Calculated properties

Zn3SnO (Pm-3m) by PET-OMAD-S (machine-learned potential) (remark: without LO-TO splitting) -> highest-frequency Γ mode without LO–TO splitting 263 cm^-1
In3Al2P2As3 (R3m), +0.5% biaxial strain in the (0001) plane by DFT (PBEsol) (remark: without LO-TO splitting) -> highest-frequency Γ mode without LO–TO splitting 425 cm^-1